Simulation summary

Q: What does DFT-r2SCAN give for K2Zn3O4 (space group C2/c)?
A: The O rms displacement from equilibrium along a, ⟨u_a²⟩^(1/2), at 298 K is 0.104 Å, the square root of the b-axis mean-square displacement of O at 298 K is 0.101 Å and the root-mean-square displacement of oxygen along the c axis at 298 K is 0.093 Å.

Q: What does DFT-r2SCAN give for cubic perovskite CsCaH3 (at 300 K)?
A: The cutoff frequency for 50% of the phonon heat transport is 133 1/cm and the cutoff frequency for 90% of the phonon heat transport is 169 1/cm.